Computed values

Within r²SCAN, Mg5Rh6P [Immm, orthorhombic] is found to have a reflectivity for light of wavelength 450 nm of 50 %, a reflectivity for light of wavelength 550 nm of 54 %, a reflectivity for light of wavelength 633 nm of 58 % and a reflectivity for light of wavelength 650 nm of 59 %.